ScGa2N3 [Amm2] / HLE16 / electron effective mass 0.19 m0
Na3TaSe4 [I-42m] / DFT (PBEsol) / shear modulus (VRH average) 3.71 GPa / modulus of elasticity (Hill average) 10.48 GPa / c11 26.79 GPa / c12 17.50 GPa / c13 17.40 GPa
NaInAsH [P6_3mc] / r2SCAN meta-GGA / cell volume per atom 21.3 Å³/atom
HfTaW2C4 [C2/m], +1.6% biaxial strain in the (001) plane, other dimensions held / DFT (PBEsol) / density of states N(E) averaged over approximately EF ± 0.2 eV 0.245 states/eV per atom / ΔE vs. the undeformed cell 13.62 meV per atom / avg. in-plane stress (+ = tension) 12.73 GPa
CdHfF6 [R-3] / HSE06 hybrid DFT / calculated electronic band gap 8.06 eV
zirconium disulphide (ZrS2), sheet, cell parameters taken from SnS2 / DFT-LDA (remark: without LO-TO splitting) / highest optical phonon frequency at Γ 341 1/cm
Nb7Sn [I4/mmm], (110) in-plane biaxial strain of +2.4% / GFN1-xTB (tight binding) / cell volume per atom 18.7 Å³/atom
Al5P2As3 [I-4m2], at a pressure of 4 GPa / HLE17 / threshold energy for strong absorption (10 per micrometer) 3.819 eV / spectral reflectance at 589 nm 23.08 % / real refractive index (589 nm) 2.850 / extinction coefficient at 589 nm 0.000 / real refractive index (193 nm) 1.996 / extinction coefficient at 193 nm 2.838
Ca6HfS8 [Fm-3m], +3% strain applied along the [111] axis / SOGGA11-X / calculated direct band gap 5.065 eV
IrCo4Al5 [P4/mmm] / HSEsol / calculated electronic band gap 0.00 eV
In3Te4 [R-3m], -0.8% strain applied along the [1-100] axis / HSE06+D3(BJ) / calculated electronic band gap 0.00 eV
Ga3B3As4Sb2 [P3m1], (0001) in-plane biaxial strain of -3.6% / r2SCAN meta-GGA (remark: doubtful) / shortest bond length from Sb to its first coordination sphere 2.258 Å